DFT results

crystal & symmetry & case & theory & remark & result \\
\hline
underdense amorphous InGaZnO$_{4}$ of density 5.24 g/cm³ & - & In atom (bonded to 5 O; 3.77 Å from the defect) at an O vacancy holding one H (charge +1; as H on metal; the missing O was bonded to 1 In, 1 Ga and 1 Zn; nearest metals Ga at 1.6 Å, Zn at 2.1 Å, In at 2.5 Å, Zn at 3.0 Å and In at 3.6 Å) & LAK on r²SCAN geometries & such values missed their lab check, which had only other elements; a learned potential made the glass & ¹¹⁵In NMR quadrupolar coupling parameter C_Q 195 MHz \\
neutral Ba atom interacting with a neutral Ir atom in vacuum & - & lowest electronic state found, classical scattering by the repulsive part of the potential, Ir striking Ba at rest, by laboratory energy & scalar-relativistic r²SCAN & not checked against measurements & nuclear stopping cross section at 240 eV 644 eV Å²; nuclear stopping cross section at 720 eV 1320 eV Å²; nuclear stopping cross section at 2400 eV 2620 eV Å²; nuclear stopping cross section at 7199 eV 4430 eV Å² \\
neutral Ca atom interacting with a neutral Ru atom in vacuum & - & lowest electronic state found, positive if the Ru end is positive & scalar-relativistic r²SCAN & - & electric dipole moment μ(r = 0.25 Å) 0.92 D; electric dipole moment μ(r = 0.3 Å) 0.74 D; electric dipole moment μ(r = 0.35 Å) -1.36 D; electric dipole moment μ(r = 0.4 Å) -1.67 D; electric dipole moment μ(r = 0.45 Å) -3.99 D; electric dipole moment μ(r = 0.5 Å) -4.63 D \\
interstitial B at the (110) twin boundary in MnP-type NiSi & - & one solute atom per 0.68 nm² & RPBE & not checked against measurements & E$_{seg}$ at the most stable site, relative to a bulk NiSi interstitial site (negative = bound) -0.51 eV \\
bare Cu(111) & - & reaction [C6H6N]* + Ru(EtCp)2 → EtCp* + [C6H6N]Ru(EtCp) (Ru(EtCp)2 = bis(ethylcyclopentadienyl)ruthenium) at a full inhibitor layer of aniline (bound by aniline → C6H6N* + ½ H2; 5.4 per nm²), less one molecule per cell,, 1.48 nm² cell & rev-vdW-DF2//r²SCAN+rVV10 & not checked against measurements; a surface atom is drawn up, over an unknown barrier & overall energy change of reaction from isolated reactants to isolated products 3.98 eV \\
ScIrGe & Pnma & r2SCAN structure, axes b < a < c & HSE06 & its Fermi surface is small, so slight doping could change this greatly & a-axis ρ₀λ figure of merit in the constant-mean-free-path approximation 205 ×10⁻¹⁶ Ω m²; product of bulk resistivity and electron mean free path for current along b, with constant mean free path 143 ×10⁻¹⁶ Ω m²; (ρ₀λ)_c, constant mean free path 147 ×10⁻¹⁶ Ω m²; ρ×λ figure of merit (constant mean free path, from the isotropic average of the conductivity tensor) 161 ×10⁻¹⁶ Ω m² \\
a perfect crystal of bcc Mo & - & pulled normal to (310) at 0 K with the lateral lattice held and no shear, in its smallest cell, which allows no slip, tension positive & r2SCAN & - & stress along the loading direction at 18% strain 41.1 GPa; stress along the loading direction at 21% strain 41.7 GPa; stress along the loading direction at 24% strain 42.1 GPa; stress along the loading direction at 27% strain 42.4 GPa; stress along the loading direction at 27.75% strain 42.4 GPa; stress along the loading direction at 28.5% strain 42.3 GPa \\
Si(111), with one H on each top Si atom & - & ordered monolayer of the alkene C13H26 (Si-H* + R-CH=CH2 → Si-CH2CH2R*, R = undecyl) & BEEF-vdW on rev-vdW-DF2 geometries & not checked against measurements; a small difference, which magnifies errors & reaction energy per additional molecule as coverage goes from 3.13 to 3.91 nm⁻² (negative if favourable) -1.0 eV; reaction energy per additional molecule as coverage goes from 3.91 to 5.21 nm⁻² (negative if favourable) 2.5 eV \\
amorphous Si$_{3}$N$_{4}$ with 4.3×10¹⁴ cm⁻² NH$_{2}$ and 4.3×10¹⁴ cm⁻² NH & - & reaction N-H* + MoO2Br2 → N-MoO2Br* + HBr at a full inhibitor layer of acetylacetone (enol) (bound by Hacac + NH2* → C5H7O2* + NH3; 3.4 per nm²), less one molecule per cell,, 1.16 nm² cell, gas at 10 Pa & transition-state theory on rev-vdW-DF2//r²SCAN+rVV10 & not checked against measurements; from a constrained structure, not a true saddle; its edge-sharing tetrahedra may be unusually reactive; one patch of a glass that a learned potential made; the products lie above the transition state; the slab has a lower form; with estimated vibrations & Arrhenius activation energy referenced to the adsorbed state at 400 °C 1.19 eV; common logarithm of the forward reaction rate coefficient (per second, from the adsorbed state) at 400 °C 4.3; log10 of the reactive sticking probability at 400 °C -7.4 \\
hexagonal La2O3 & P-3m1 & interstitial Pd, in the growth that favours it most, with chemical potentials relative to the elements of 0 eV for Pd & r²SCAN with HSE06 band edges & a lower state may be missing; not checked against measurements & defect formation energy ΔH$_{D}$,q (q = +3, E$_{F}$ = E$_{V}$) -2.48 eV; defect formation energy ΔH$_{D}$,q (q = +2, E$_{F}$ = E$_{V}$) -1.28 eV; defect formation energy ΔH$_{D}$,q (q = +1, E$_{F}$ = E$_{V}$) 0.86 eV; defect formation energy ΔH$_{D}$,q (q = 0, E$_{F}$ = E$_{V}$) 3.54 eV; defect formation energy at mid-gap 3.51 eV \\
gas-phase reaction Rh(C5Me5)(CO)2 + H2 → RhH(CO)2 + C5Me5H & - & - & ωB97M(2)//PBE0-D3(BJ) & not checked against measurements & reaction enthalpy change, ΔH$_{rxn}$ (298 K) 215.6 kJ mol⁻¹ \\
aqueous conversion of [RuF(OH)(H2O)4]²⁺ (octahedral, triplet) to [RuF(OH)(H2O)4]²⁺ (octahedral, singlet) & - & - & PBE0-D3(BJ)/SMD//B3LYP-D4 with no outer waters & not checked against measurements & standard Gibbs free energy change at 25 °C 42.9 kJ mol⁻¹ \\
neutral Li atom interacting with a neutral Ge atom in vacuum & - & lowest electronic state found, head-on collision, by centre-of-mass energy & scalar-relativistic r²SCAN & not checked against measurements & r$_{min}$(E = 1000 eV) 0.2718 Å; r$_{min}$(E = 3000 eV) 0.1616 Å \\
a shorted capacitor of polar (Pca21) Hf0.5Zr0.5O2 (001) between Ti-ended TiB2(0001) electrodes & - & 8 cation planes thick, ordered alloy, AlB2-type TiB2 strained to fit the film, abrupt single-domain model, polarization counted from cubic fluorite & LDA on r²SCAN+rVV10 geometries & not checked against measurements; a band edge is near the Fermi level in r2SCAN+rVV10, so carriers may spill into the film & out-of-plane electric field E$_{film}$ (negative if opposed to the polarization P) -2.5 MV/cm \\
aqueous [SiF3(OH)(H2O)] & - & trigonal bipyramidal, singlet & B3LYP-D4/C-PCM with no outer waters & - & internuclear distance between the most positively charged H and the O bonded to it 0.974 Å; zero-point energy 127.4 kJ mol⁻¹; coordination number of Si 5 \\
otherwise H-covered Ge(001)-2×1, with its top layer of Si & - & band of the bend of SiH bonded to two Ge (mixed with the bend of H bonded to two Si; the lower in wavenumber of 2 such; one mode per cell) at the reacting site after the step Cl* + H* → HCl(g) (with both atoms from the first of two neighbouring top atoms that aren't dimerised (SiH-Cl and SiH-H); each site atom also has an outer H), 2.6 nm² cell & rev-vdW-DF2 & the product may have lower forms & harmonic vibrational frequency 361 cm-1 \\
first-order saddle point on the gas-phase potential energy surface for HfI$_{4}$ + Si(CH$_{3}$)(OSiH$_{3}$)$_{3}$ → Hf(CH$_{3}$)I$_{3}$ + SiI(OSiH$_{3}$)$_{3}$ & - & singlet path; second reactant: a molecular model of a methyl; surface modeled: a low-k organosilicate & ωB97X-D3(BJ) & another of the model's groups binds in the highest saddle, which may lie too low & Si···I separation in the nascent bond 2.47 Å; MBO of the forming Si–I bond 0.91 \\
[Ru(OH)(H$_{2}$O)$_{5}$]⁺ cation in water & - & octahedral, singlet & B3LYP-D4/C-PCM with no outer waters & - & r(Ru-OH) 2.067 Å; min. Ru–water bond length 2.146 Å; length of the longest ruthenium–water bond 2.213 Å \\
electron-induced heterolysis Ru(NH$_{2}$)$_{2}$ → Ru(NH$_{2}$)⁺ + NH$_{2}$⁻ in the gas phase & - & - & PBE0-D3(BJ)//ωB97X-D3(BJ) & not checked against measurements; a ground state's spin is unsure & thermochemical threshold at 0 K 9.82 eV \\
ZrSn$_{2}$ & Fddd & r2SCAN structure, axes a < b < c & r²SCAN with spin–orbit coupling & - & Sharvin conductance per unit area through the (111) plane 0.422 ×10¹⁵ S/m² \\
gaseous FeCpH(CO)2⁺ & - & doublet, cation of: dicarbonyl(cyclopentadienyl)hydridoiron & ωB97X-D3(BJ) & - & vibrational zero-point energy 3.027 eV \\
gas-phase reaction InMe3(NH3) → InMe3 + NH3 & - & - & a collision-limit estimate on PBE0-D3(BJ) & not checked against measurements & log₁₀ of the upper-bound high-pressure-limit rate coefficient in s⁻¹ at 200 °C 10.3; log₁₀ of the upper-bound high-pressure-limit rate coefficient in s⁻¹ at 300 °C 11.4; log₁₀ of the upper-bound high-pressure-limit rate coefficient in s⁻¹ at 400 °C 12.2 \\
structurally distorted (100)-oriented cubic TaN with a bare surface & - & surface Ta atom (bonded to 5 N, and to C of the adsorbate; 0.6 Å below the adsorbate-free surface's top heavy atom; one of 2 alike) beside intact adsorbed acetylacetone (enol), coverage 0.65 per nm² & r²SCAN on r²SCAN+rVV10 geometries & the thin slab distorts; the surface is metastable, as it has a lower form; at best metastable, as a reacted form is lower & net Bader charge of the tantalum atom in the ground state 1.94 e; q$_{Bader}$(Ta) with the core hole (hole charge included) 1.42 e; difference between the highest and lowest initial-state Ta 4f7/2 shifts of like atoms 0.15 eV \\
polar orthorhombic (Pca21) Hf$_{0.5}$Zr$_{0.5}$O$_{2}$ with Ti on 6.25% of the cation sites & - & (111) film at -3% biaxial strain, one quasi-random Hf15Zr15Ti2O64 cell & r2SCAN & not checked against measurements & mean static relative permittivity at constant strain 23.7; static dielectric constant perpendicular to the film plane at constant strain 26.1; direction-averaged optical permittivity 5.02; static k value along the long a-axis at fixed strain 20.5; b-axis static k value at fixed strain 25.0; static dielectric constant along the polar c axis at fixed strain 25.7 \\